Sb2Te2S [R-3m], temperature: 600, bands: hse06, doping: 19
functional: Boltzmann transport with scattering in proportion to the density of states (r²SCAN's bands fitted to HSE06's, with spin-orbit coupling)
Seebeck coefficient with 10¹⁹ electrons per cm³ at 600 K, with scattering in proportion to the density of states: -205 μV/K
Seebeck coefficient with 10¹⁹ holes per cm³ at 600 K, with scattering in proportion to the density of states: 126 μV/K

Zn2Sn2Sb3P [C2], temperature: 600, bands: hse06, doping: 19
functional: Boltzmann transport with scattering in proportion to the density of states (r²SCAN's bands fitted to HSE06's, with spin-orbit coupling)
Seebeck coefficient with 10¹⁹ electrons per cm³ at 600 K, with scattering in proportion to the density of states: -76 μV/K
Seebeck coefficient with 10¹⁹ holes per cm³ at 600 K, with scattering in proportion to the density of states: 161 μV/K

As2TeSe2 [C2/m], temperature: 600, bands: hse06, doping: 19
functional: Boltzmann transport with scattering in proportion to the density of states (r²SCAN's bands fitted to HSE06's, with spin-orbit coupling)
Seebeck coefficient with 10¹⁹ electrons per cm³ at 600 K, with scattering in proportion to the density of states: -240 μV/K
Seebeck coefficient with 10¹⁹ holes per cm³ at 600 K, with scattering in proportion to the density of states: 311 μV/K

MgCdGe2P4 [I-4], temperature: 600, bands: hse06, doping: 19
functional: Boltzmann transport with scattering in proportion to the density of states (r²SCAN's bands fitted to HSE06's, with spin-orbit coupling)
Seebeck coefficient with 10¹⁹ electrons per cm³ at 600 K, with scattering in proportion to the density of states: -318 μV/K
Seebeck coefficient with 10¹⁹ holes per cm³ at 600 K, with scattering in proportion to the density of states: 262 μV/K

ScInSe2 [R-3m], temperature: 600, bands: hse06, doping: 19
functional: Boltzmann transport with scattering in proportion to the density of states (r²SCAN's bands fitted to HSE06's, with spin-orbit coupling)
Seebeck coefficient with 10¹⁹ electrons per cm³ at 600 K, with scattering in proportion to the density of states: -244 μV/K
Seebeck coefficient with 10¹⁹ holes per cm³ at 600 K, with scattering in proportion to the density of states: 164 μV/K

ordered SnTe0.25S0.75 [Pm], temperature: 600, bands: hse06, doping: 19
functional: Boltzmann transport with scattering in proportion to the density of states (r²SCAN's bands fitted to HSE06's, with spin-orbit coupling)
Seebeck coefficient with 10¹⁹ electrons per cm³ at 600 K, with scattering in proportion to the density of states: -318 μV/K
Seebeck coefficient with 10¹⁹ holes per cm³ at 600 K, with scattering in proportion to the density of states: 313 μV/K

SiTeS [P2_1/c], temperature: 600, bands: hse06, doping: 19
functional: Boltzmann transport with scattering in proportion to the density of states (r²SCAN's bands fitted to HSE06's, with spin-orbit coupling)
Seebeck coefficient with 10¹⁹ electrons per cm³ at 600 K, with scattering in proportion to the density of states: -427 μV/K
Seebeck coefficient with 10¹⁹ holes per cm³ at 600 K, with scattering in proportion to the density of states: 526 μV/K

CdSb-type zinc monoarsenide, temperature: 600, bands: hse06, doping: 19
functional: Boltzmann transport with scattering in proportion to the density of states (r²SCAN's bands fitted to HSE06's, with spin-orbit coupling)
Seebeck coefficient with 10¹⁹ electrons per cm³ at 600 K, with scattering in proportion to the density of states: -296 μV/K
Seebeck coefficient with 10¹⁹ holes per cm³ at 600 K, with scattering in proportion to the density of states: 257 μV/K

Ba2ZnSb2 [Ibam], temperature: 600, bands: hse06, doping: 19
functional: Boltzmann transport with scattering in proportion to the density of states (r²SCAN's bands fitted to HSE06's, with spin-orbit coupling)
Seebeck coefficient with 10¹⁹ electrons per cm³ at 600 K, with scattering in proportion to the density of states: -350 μV/K
Seebeck coefficient with 10¹⁹ holes per cm³ at 600 K, with scattering in proportion to the density of states: 285 μV/K

BaIn2Sb4 [Pnma], temperature: 600, bands: hse06, doping: 19
functional: Boltzmann transport with scattering in proportion to the density of states (r²SCAN's bands fitted to HSE06's, with spin-orbit coupling)
Seebeck coefficient with 10¹⁹ electrons per cm³ at 600 K, with scattering in proportion to the density of states: -248 μV/K
Seebeck coefficient with 10¹⁹ holes per cm³ at 600 K, with scattering in proportion to the density of states: 171 μV/K

BiCuTe2 [P3m1], temperature: 600, bands: hse06, doping: 19
functional: Boltzmann transport with scattering in proportion to the density of states (r²SCAN's bands fitted to HSE06's, with spin-orbit coupling)
Seebeck coefficient with 10¹⁹ electrons per cm³ at 600 K, with scattering in proportion to the density of states: -41 μV/K
Seebeck coefficient with 10¹⁹ holes per cm³ at 600 K, with scattering in proportion to the density of states: -14 μV/K

Cu2MgIn2S5 [Cm], temperature: 600, bands: hse06, doping: 19
functional: Boltzmann transport with scattering in proportion to the density of states (r²SCAN's bands fitted to HSE06's, with spin-orbit coupling)
Seebeck coefficient with 10¹⁹ electrons per cm³ at 600 K, with scattering in proportion to the density of states: -134 μV/K
Seebeck coefficient with 10¹⁹ holes per cm³ at 600 K, with scattering in proportion to the density of states: 372 μV/K

ordered AgTe0.5S1.5 [Cc], temperature: 600, bands: hse06, doping: 19
functional: Boltzmann transport with scattering in proportion to the density of states (r²SCAN's bands fitted to HSE06's, with spin-orbit coupling)
Seebeck coefficient with 10¹⁹ electrons per cm³ at 600 K, with scattering in proportion to the density of states: -358 μV/K
Seebeck coefficient with 10¹⁹ holes per cm³ at 600 K, with scattering in proportion to the density of states: 405 μV/K

iron disilicide [Cmce], temperature: 600, bands: hse06, doping: 19
functional: Boltzmann transport with scattering in proportion to the density of states (r²SCAN's bands fitted to HSE06's, with spin-orbit coupling)
Seebeck coefficient with 10¹⁹ electrons per cm³ at 600 K, with scattering in proportion to the density of states: -609 μV/K
Seebeck coefficient with 10¹⁹ holes per cm³ at 600 K, with scattering in proportion to the density of states: 214 μV/K

wurtzite-derived Zn2PN3, temperature: 600, bands: hse06, doping: 19
functional: Boltzmann transport with scattering in proportion to the density of states (r²SCAN's bands fitted to HSE06's, with spin-orbit coupling)
Seebeck coefficient with 10¹⁹ electrons per cm³ at 600 K, with scattering in proportion to the density of states: -205 μV/K
Seebeck coefficient with 10¹⁹ holes per cm³ at 600 K, with scattering in proportion to the density of states: 394 μV/K